When the NdAlH6(11-20) surface (space group R-3m) (15.7 Å slab) is calculated with v2-sregTM (remark: doubtful), the electron affinity χ is 4.22 eV.
When an ultrathin sheet of LuSbI6 (space group C2) (3L) is calculated with optB88-vdW, the electron affinity χ is 3.70 eV.
When the La2NiPtO6(010) surface (space group P2_1/c) (5.7 Å slab) is calculated with r2SCAN meta-GGA, the electron affinity χ is 5.17 eV.
We ran HSE06 hybrid DFT on the CoPTe(010) surface (space group P2_1/c) (11.5 Å slab) and found that its electron affinity χ is 4.58 eV.